{"compound": "interstitial hydrogen near the interfaces of a Hf0.5Zr0.5O2/SiO2 bilayer dielectric on Si(001)", "system": "2.1 Å into the amorphous SiO2 from interface 2, the first interface of SiO2 with Hf0.5Zr0.5O2, bonded to 1 O at charge +1, bonded to 1 Hf at charge -1", "method": "TASK", "remark": "one site in one model; one charge is only metastable; not converged with the cell's size; the same calculation in HSE06 missed its lab check", "trap energy ET − EV for the +1/-1 transition, referenced to the Si valence band [eV]": -0.21}
{"compound": "reaction Al(CH3CH(CH2)CH3)(Me-amd)* → Al(Me-amd)* + CH3CH(CH2)CH3* on Al/Cu-terminated θ-CuAl2(101)", "system": "Me-amd: N,N'-dimethylacetamidinate", "method": "RPBE//rev-vdW-DF2", "barrier height from the adsorbed reactant to the transition state [eV]": 0.45}
{"compound": "zincblende GaAs", "system": "vanadium-for-gallium substitution, charge 0, spin 1, about Td symmetry, nucleus: V with 4 As at 2.47 Å, part of the defect and with the most spin", "method": "DFT-HSE06", "remark": "transition-metal guests' couplings missed their lab check; the orbital term is left out, and may be large", "weakest principal component of the vanadium-51 hyperfine coupling [MHz]": -53.6, "intermediate-magnitude principal value of the ⁵¹V hyperfine tensor [MHz]": -53.6, "principal ⁵¹V hyperfine coupling constant of largest magnitude [MHz]": -53.6, "core spin-polarization contribution to A_iso(⁵¹V) [MHz]": -264}
{"compound": "bare In0.5Ga0.5As(110)", "system": "etch step (*As)2(*Br)2InBr → the surface without it + InBr3(g) (InBr3 leaving; once the site has reacted with 3 Br2), 1.46 nm² cell", "method": "r2SCAN+rVV10", "remark": "not checked against measurements; the alloy is an ordered stand-in; the products lie above the transition state; the saddle covers only part of the step", "reaction barrier [eV]": 0.70, "overall activation barrier including product desorption (maximum energy increase from any state to a subsequent one) [eV]": 1.53}
{"compound": "clean Re(0001) surface with adsorbed methanol", "system": "coverage 0.95 per nm², intact", "method": "rev-vdW-DF2", "shortest O_ads–Re_surf bond distance [Å]": 2.31}
{"compound": "cubic GaP", "system": "diffusion of gallium-site hafnium via gallium vacancies, path: the lowest for long-range travel, charge -2", "method": "DFT-PBEsol", "remark": "a rival form or path lies close; not checked against measurements", "migration volume (positive if pressure raises the barrier) [Å³]": 5.3, "strain derivative of the migration barrier for biaxial strain in the (001) plane (tensile positive), minimum over orientations [meV/%]": -82, "biaxial strain sensitivity of the activation energy for migration, (001) plane, tension positive, signed maximum over orientations [meV/%]": 17, "lower limit over orientations of the slope of hopping barrier versus tensile strain, uniaxial loading along [110] [meV/%]": -51, "largest (most positive) strain coefficient of the migration energy among orientations, under uniaxial tension along [110] [meV/%]": 38}
{"compound": "gaseous Ir(MeCp)2", "system": "name: bis(methylcyclopentadienyl)iridium", "method": "G0W0@ωB97X-D3(BJ)//ωB97X-D3(BJ)", "remark": "not checked against measurements", "EB of occupied level 25 (numbered from the HOMO, degenerate levels grouped) [eV]": 17.5, "EB of occupied level 26 (numbered from the HOMO, degenerate levels grouped) [eV]": 17.9, "EB of occupied level 27 (numbered from the HOMO, degenerate levels grouped) [eV]": 21.2, "EB of occupied level 28 (numbered from the HOMO, degenerate levels grouped) [eV]": 22.3, "EB of occupied level 29 (numbered from the HOMO, degenerate levels grouped) [eV]": 23.7, "EB of occupied level 30 (numbered from the HOMO, degenerate levels grouped) [eV]": 26.8}
{"compound": "nitrogen outdiffusion at the copper (100) surface", "system": "the most weakly bound atom of an adsorbed layer of 5.1 N atoms/nm² (3 per cell), with the others left on the surface, from its most stable site 2.15 to 4.3 Å deep to that up to 2.15 Å deep", "method": "rev-vdW-DF2 + harmonic transition-state theory", "remark": "not checked against measurements", "lg(k/s⁻¹) at 200 °C": 2.8, "lg(k/s⁻¹) at 300 °C": 4.6, "lg(k/s⁻¹) at 400 °C": 5.9}
{"compound": "HfZrO4", "space_group": "Pc", "system": "lanthanum-for-zirconium substitution next to an oxygen-site vacancy, polar orthorhombic phase, Hf and Zr in alternate (001) planes, charge 0, spin 1/2, on the O site with 1 Hf and 2 Zr at a mean 2.11 Å, about C1 symmetry, nucleus: Hf with 6 O at 2.04 to 2.20 Å, with the most spin", "method": "DD-PBE0 on HSE06 geometries", "remark": "the isotropic part lacks core polarization", "isotropic hyperfine coupling constant of ¹⁷⁷Hf [MHz]": 149, "dipolar ¹⁷⁷Hf hyperfine coupling constant T (A∥ = a_iso + 2T) [MHz]": 11.6}
{"compound": "TiSi2", "space_group": "Fddd", "system": "free-standing (001) slab, 1.07 nm thick,, with a the shortest axis and c the longest, 5 atomic layers, with 5.1 Cl atoms/nm² adsorbed in an ordered layer on the top face", "method": "RPBE on rescaled r2SCAN geometries", "remark": "this method missed its lab check on elements' work functions", "average work function of the top and bottom surfaces [eV]": 4.54}
{"compound": "pristine W(110)", "system": "surface W atom (bonded to H and 10 W, and to C of the adsorbate; level with the adsorbate-free surface's top heavy atom; one of 2 alike) beside intact adsorbed (2,4-dimethylpentadienyl)(ethylcyclopentadienyl)ruthenium, coverage 0.88 per nm²", "method": "r2SCAN+rVV10", "remark": "partly dissociated, with a bond stretched by over 18%", "interatomic distance between bonded W and H atoms [Å]": 2.09, "smallest bond length d(W–W) [Å]": 2.68, "largest bond length d(W–W) [Å]": 3.16, "length of the W-C bond to the adsorbed species [Å]": 2.41}
{"compound": "pristine AlN(11-20)", "system": "reaction C3H8(g) → CH(CH3)2* + H* (dissociative adsorption; CH(CH3)2 goes to the Al atom and H to the N atom) at two bonded surface atoms (bare Al and bare N), 1.07 nm² cell", "method": "transition-state theory on RPBE//r2SCAN+rVV10", "remark": "r2SCAN+rVV10 missed its lab check on barriers", "log10 of the number of barrier crossings per second per free site from the gas at 1 Torr and 1100 °C": -4.1, "log10 of the number of barrier crossings per second per free site from the gas at 1 Torr and 1350 °C": -3.1, "log10 of the number of barrier crossings per second per free site from the gas at 1 Torr and 1600 °C": -2.3}